ThFe4P12 in Im-3 | r²SCAN | largest phonon frequency in the Brillouin zone: 454 cm-1 | highest zone-center longitudinal optical phonon frequency: 446 cm-1 | centroid of the phonon DOS: 315 cm-1 | Debye temperature θ_D from the average phonon frequency: 604 K | largest gap in the vibrational density of states (VDOS): 0 cm-1 | zero-point vibrational energy (ZPVE): 58.5 meV/atom